According to RPBE, CH$_3$ on TiN(111) with surface NH groups at full coverage in the next nitrogen lattice positions (coverage 1.08 per nm², intact) (remark: an idealized termination; at best metastable, as a reacted form is lower in r2SCAN+rVV10; a bond of the surface opens) has a shortest adsorbate–surface C–N distance of 1.45 Å.